Computed values

r2SCAN on HSE06 geometries gives the silicon-vacancy pair (SiAl–VAl) in wurtzite aluminum nitride (charge -1, spin 1/2, about C1 symmetry, nucleus: N with 4 Al at 1.88 to 1.90 Å, 2.9 Å from the atom with the most spin) (remark: in a test radical the isotropic part was over 25% off the all-electron value) a ¹⁴N Fermi contact hyperfine constant of 4.43 MHz and a nitrogen-14 anisotropic hyperfine parameter (A∥ − a)/2 of 1.96 MHz.